* Ta5Mo4 [I4/mmm], (110) surface, 6.8 Å film: DFT (LDA) work function 4.54 eV
* Ba$_3$RuN$_3$ [P6$_3$/m, hexagonal], (0001) face, 5.5 Å thick film: r2SCAN+SOC work function 2.24 eV
* Y$_2$RhAl$_4$Ge$_2$ [I4/mmm, tetragonal], (100) face, 4.2 Å thick film: DFT-PBEsol work function 3.94 eV
* MgZrAg, thin film exposing the (110) face, ~12 Å thick, indexed on the ordered crystal's axes: DFT-PBEsol work function 4.00 eV
* Hf2CBi [P63/mmc], (11-20) surface, 3.4 Å film: DFT-HSE06 work function 4.30 eV
* TaNbMnB4 [Imm2], (010) surface, 8.0 Å film: DFT-PBEsol work function 4.84 eV
* Y$_2$PTe [R-3m, rhombohedral], (11-20) face, 8.1 Å thick film: DFT-r2SCAN work function 3.21 eV
* TaSiP, thin film exposing the (100) face, ~8 Å thick, indexed on the ordered crystal's axes: PBEsol+SOC work function 4.75 eV
* LaAu2In2 [I4/mmm], (100) surface, 6.5 Å film: SOGGA work function 3.83 eV
* BaPtNiAl$_5$ [Imm2, orthorhombic], (100) face, 6.2 Å thick film: mBEEF work function 3.80 eV
* Ag$_5$Cu$_2$ [I4/mmm, tetragonal], (110) face, 10.0 Å thick film: DFT-PBEsol work function 4.41 eV
* ZrPdIn2 [Cmcm], (001) surface, 13.9 Å film: HISS work function 4.19 eV